Simulation summary

## the aqueous conversion of [Cu(H2NSO3)(H2O)5]⁺ (octahedral, doublet, ligand bound by 1 amide N) to [Cu(H2NSO3)(H2O)4]⁺ (square pyramidal, doublet, ligand bound by 1 amide N), balanced by liquid water; ligand, in any protonation state: sulfamate
r2SCAN-D4/SMD//B3LYP-D4 with no outer waters results
remark: not checked against measurements
ΔG° at 25 °C: 4.7 kJ mol⁻¹

## m-zirconium(IV) oxide, Si$_\text{Zr}$-H$_\text{i}$, most stable geometry for each charge state
DFT-r2SCAN results
remark: not checked against measurements
relaxation volume ΔV$_{rel}$ of the +1 charge state, Fermi energy at the valence band edge: 5.1 Å³
charge-state +1 relaxation volume, Fermi level pinned to the conduction band edge: 5.2 Å³
strain derivative of the defect formation energy, dE_f/dε, for biaxial tension in the (001) plane, q = +1, E$_{F}$ at the VBM: 101 meV/%
linear coefficient of E$_{f}$(ε) for uniaxial stress in the [100] direction, ε > 0 in tension, charge state +1, ε$_{F}$ at the VBM: 62 meV/%

## reduced-density amorphous InGaZnO$_{4}$ (ρ = 5.53 g cm⁻³), O atom (neighbours Zn at 1.88 Å (which has 2 O), Zn at 1.89 Å (4 O), In at 2.14 Å (5 O); 3.3 Å from the defect) at an O vacancy (charge 0; the missing O was bonded to 2 In, 1 Ga and 1 Zn; nearest metals Zn at 1.5 Å, Ga at 1.6 Å, In at 2.3 Å, In at 2.6 Å and Zn at 3.8 Å), spectrum broadened by 1 eV, photon energies calibrated using the experimental ZnO peak
r2SCAN with half a core hole results
remark: not checked against measurements; a learned potential made the glass
maximum cross-section σ$_{max}$ of the 1st of 2 O K-edge absorption peaks: 1.00 Mb
O K-edge absorption cross section at the 2nd of 2 peaks: 0.60 Mb

## amorphous In-Ga oxide (In:Ga = 2:1), In atom (bonded to 6 O at 2.10 to 2.38 Å), defect-free, quenched sample 2
LAK on r2SCAN geometries results
remark: such values missed their lab check, which had only other elements; a learned potential made the glass
C_Q(¹¹⁵In): -226 MHz